DFT results

1. Ru in #194, (0001) cleavage through a layer of substitutional Te on Ru sites, 3.95 Te per nm² or 1 per 4 primitive cells of the plane, neutral cell, cut between atomic planes 2.13 Å apart: r2SCAN (remark: this method missed its lab check) change in the relaxed work of separation per Te atom (its segregation energy from the crystal to the new surface, negative if it embrittles) -2.98 eV, relative change in the relaxed work of separation (from the pure crystal's) -32.9 %